Calculated properties

| compound | symmetry | theory | result |
|---|---|---|---|
| Lu2SnAt2 | R-3m | r²SCAN+rVV10 shifted to the HSE06 gap | direct absorption at 589 nm 26 per μm |
| ordered K1.5Na0.5AgAs | Pm | r²SCAN+rVV10 shifted to the HSE06 gap | direct absorption at 589 nm 5.7 per μm |
| Sr2VMoO6 | Cmme | r²SCAN+U shifted to the HSE06 gap | direct absorption at 589 nm 23 per μm |
| NaSr2IrO6 | P2_1/c | r²SCAN shifted to the HSE06 gap | direct absorption at 589 nm 6.5 per μm |
| Ba2BeUS5 | Cmc2_1 | r²SCAN+rVV10 shifted to the HSE06 gap | direct absorption at 589 nm 0.00 per μm; efficiency of an ideal solar cell 0.5 μm thick by direct absorption 18.3 % |
| K3Na(BO3)2 | P-3m1 | r²SCAN shifted to the HSE06 gap | direct absorption at 589 nm 9.4 per μm |
| K2IrBr4F2 | C2/m | r²SCAN+rVV10 shifted to the HSE06 gap | direct absorption at 589 nm 3.4 per μm |
| NiTe4O12 | P1 | r²SCAN+U shifted to the HSE06 gap | direct absorption at 589 nm 6.4 per μm |
| CsAuPuSe3 | Cmcm | r²SCAN+rVV10 shifted to the HSE06 gap | direct absorption at 589 nm 15 per μm |
| PdPtBr6 | P-31m | r²SCAN+rVV10 shifted to the HSE06 gap | direct absorption at 589 nm 20 per μm |
| AgPuBr6 | C2/m | r²SCAN+rVV10 shifted to the HSE06 gap | direct absorption at 589 nm 13 per μm |
| K2U2VSe6 | C2/m | r²SCAN+rVV10 shifted to the HSE06 gap | direct absorption at 589 nm 40 per μm |
| CrTa2O6 | P2_1/c | r²SCAN+U shifted to the HSE06 gap | direct absorption at 589 nm 30 per μm |
| Cu3(P2O7)2 | P-1 | r²SCAN shifted to the HSE06 gap | direct absorption at 589 nm 37 per μm |
| MgV5O10 | P1 | r²SCAN+U shifted to the HSE06 gap | direct absorption at 589 nm 18 per μm |
| TaS4 | C2/c | r²SCAN+rVV10 shifted to the HSE06 gap | direct absorption at 589 nm 19 per μm |